DFT results

- adsorbate-free Cu (111) facet, surface Cu atom (bonded to 9 Cu, and to Sn of the adsorbate; level with the adsorbate-free surface's top heavy atom; one of 2 alike) beside reacted SnCl4 (split into Cl2Sn (on Cu) and 2 × Cl (on Cu)), coverage 1.14 per nm²: RPBE ΔSCF on r2SCAN+rVV10 geometries (remark: its lab check passed, but had no case like this; other products may be lower) binding energy of the Cu 2p3/2 photoemission line (zero at the Fermi level, calibrated using one measured line) 932.89 eV, Cu 2p3/2 core-level shift with respect to the substrate line 0.08 eV